Computed values

| Crystal | Space group | Case | Method | Remark | Energy of the overall reaction per atom removed [eV] |
|---|---|---|---|---|---|
| HfO2(-111) (monoclinic, fluorinated surface, 18.3 F/nm²) | - | reaction Hf* + 4 F* + 4 HNMe2(g) → Hf vacancy + Hf(NMe2)4(g) + 4 HF(g) at a top Hf atom (originally bonded to 6 F; already out on the surface, 6.3 Å from its lattice site), rebuilt surface structure, A_cell = 1.31 nm² | ωB97M-V//r²SCAN+rVV10 | r2SCAN+rVV10 missed its lab check on which materials etch; the surface has many rebuilt forms, and lower ones may exist; the surface is metastable, as it has a lower form | 7.31 |
| fluorine-passivated α-Al2O3(0001) with 15.3 fluorine atoms per nm² | - | reaction Al* + 3 F* + 2 iPrOH(g) → Al vacancy + AlF(OiPr)2(g) + 2 HF(g) at a top Al atom (originally bonded to 3 O and 3 F), simulation cell with a 1.37 nm² cross-section parallel to the surface | r²SCAN+rVV10 | this method missed its lab check on which materials etch | 5.81 |
| bulk solid SnF4 | I4/mmm | etch reaction SnF4(s) + en(g) → SnF4(en)(g) (en = ethylenediamine) | r²SCAN+rVV10 | - | -0.35 |
| (101) ZnF2 surface | - | reaction Zn* + 2 F* + 2 HCl(g) → Zn vacancy + ZnCl2(g) + 2 HF(g) at a top Zn atom (originally bonded to 5 F), simulation cell with a 1.32 nm² cross-section parallel to the surface | RPBE//r²SCAN+rVV10 | r2SCAN+rVV10 missed its lab check on which materials etch | 0.84 |
| bulk solid GaF3 | R-3c | etch reaction GaF3(s) + NMe3(g) → GaF3(NMe3)(g) | RPBE//r²SCAN+rVV10 | only r2SCAN+rVV10 has a lab check's verdict | -0.21 |
| surface-fluorinated rutile-type SnO2(110) with an areal F density of 9.3 nm⁻² | - | reaction Sn* + 4 F* + 3 HBr(g) → Sn vacancy + SnFBr3(g) + 3 HF(g) at a top Sn atom (originally bonded to 5 O and 1 F), simulation cell with a 1.29 nm² cross-section parallel to the surface | RPBE//r²SCAN+rVV10 | r2SCAN+rVV10 missed its lab check on which materials etch; sensitive to the slab's thickness | 1.06 |
| (10-10) LaCl3 surface | - | reaction La* + 3 Cl* + 3 Htfac(g) → La vacancy + La(tfac)3(g) + 3 HCl(g) (tfac = trifluoroacetylacetonate) at a top La atom (originally bonded to 8 Cl), simulation cell with a 1.96 nm² cross-section parallel to the surface | ωB97M-V//r²SCAN+rVV10 | r2SCAN+rVV10 missed its lab check on which materials etch | 4.07 |